Calculated properties

| Compound | Symmetry | Case | Method | Remark | Result | observed |
|---|---|---|---|---|---|---|
| Cs4OCl2 | Cmmm | - | r²SCAN+rVV10 | - | formation energy per atom -1.80 eV atom⁻¹ | - |
| monoclinic Na4Pd2O | C2/c | - | GGA-PBEsol | - | ρ_calc 4.77 g cm⁻³; energy above the convex hull of competing phases 79 meV/atom; DOS at the Fermi level 0.22 per eV per atom | - |
| rhombohedral Ag3Cd3Ga11Te20 | R3 | temperature: 300 | Boltzmann equation in PET-MAD, on a structure that the potential relaxed and DFT didn't | - | coherence (tunnelling) conductivity normalised to total κL at 300 K (BTE, MLIP force constants) 13.87 %; MLIP-BTE ratio of four-phonon to total scattering for heat-conducting modes at T = 300 K 12.1 %; cutoff MFP giving half of the total lattice thermal conductivity at 300 K by the BTE with a machine-learned force field 117.6 nm; phonon thermal conductivity along a at 300 K from the BTE with MLIP force constants 0.69 W/mK; κ_lat along the b axis at 300 K from the phonon Boltzmann equation with a machine-learned potential 0.69 W/mK; c-axis phonon thermal conductivity κph at T = 300 K (Boltzmann transport equation, MLFF) 0.84 W/mK | - |
| monoclinic ZnAl2SiN4 | P21 | - | r²SCAN | - | ρ_calc 4.08 g cm⁻³; energy above the convex hull of competing phases 18 meV/atom; E_coh 5.35 eV atom⁻¹ | - |
| (100) NaCl-type thorium nitride surface | - | - | r²SCAN | - | work function Φ 2.24 eV | ThN (Fm-3m): work function 3.1 eV |
| TaNbFeOsSb2 | Pmm2 | (021) surface, no spin | r²SCAN | may be polar | surface energy γ 2.20 J/m2 | - |
| orthorhombic Ba2Si3Te2O12 | Fdd2 | - | r²SCAN | - | ρ_calc 4.76 g cm⁻³; energy above the convex hull of competing phases 89 meV/atom; E_coh 5.44 eV atom⁻¹ | - |
| cubic copper tantalum telluride | P-43m | temperature: 300, bands: hse06, carriers: electrons, doping: 19 | AMSET without the carriers' screening of phonons (r²SCAN's bands fitted to HSE06's, with spin-orbit coupling) | - | relative contribution of polar optical phonons to electron scattering in the pure crystal at 300 K 73 %; electron POP scattering rate at 300 K (undoped crystal) 11.3 per ps; n-type Seebeck coefficient S (10¹⁹ cm⁻³, 300 K, AMSET) -465 μV/K | - |